| crystal | space group | theory | net magnetic moment [μB/atom] |
|---|---|---|---|
| CrGa2S4 | C2/m | r²SCAN+rVV10 | 0.00 |
| Al2Zn9Ni6La2 | R-3m | r2SCAN meta-GGA | 0.00 |
| Li3TeF | Pm-3m | r²SCAN+rVV10 | 0.00 |
| AlCa9 | Cmcm | DFT (PBE) | 0.00 |
| MnNa2O3 | Fddd | r²SCAN+U | 0.00 |
| Ru2BaGe2 | Fddd | r2SCAN meta-GGA | 0.00 |
| ZrScTe2 | P63/mmc | r2SCAN meta-GGA | 0.00 |
| Co3FeP4 | Pmc21 | r2SCAN meta-GGA | 0.04 |